[r2SCAN+rVV10] orthorhombic NiAgCu2In8 [C222], Co_Cu center (next to 8 In and 2 Ni), sublattice concentration 1/6: substitution energy E_sub = 0.35 eV
[MACE-MPA-0 (machine-learned potential)] tetragonal Ta2Si [I4/mcm], Rh_Si center, sublattice concentration 1/8: substitution energy E_sub = 0.63 eV
[HSE] rhombohedral Sb2Se2Te [R3m], Ir_Sb center (next to 6 Se), sublattice concentration 1/14 (remark: doubtful: it includes the strain energy of another functional's geometry): substitution energy E_sub = 0.07 eV
[HSE] tetragonal BaMgAu2Ga [I-4m2], Ag_Au center, sublattice concentration 1/10 (remark: doubtful: it includes the strain energy of another functional's geometry): substitution energy E_sub = 0.88 eV
[HSE] hexagonal Nb2CSi [P63/mmc], vanadium dopant on a Nb site, sublattice concentration 1/16: substitution energy E_sub = 0.36 eV
[r²SCAN] tetragonal Sr2RhPtN [P4/mmm], P_N center, sublattice concentration 1/6: substitution energy E_sub = 1.18 eV
[r²SCAN] La2Pd4InAl3 [C222], Fe substituting for Al (5-fold site), 1 in 9: substitution energy E_sub = 1.94 eV
[AM05] cubic Ba3MgO [Pm-3m], Sn_Mg center, sublattice concentration 1/8 (remark: doubtful: it includes the strain energy of another functional's geometry): substitution energy E_sub = -1.83 eV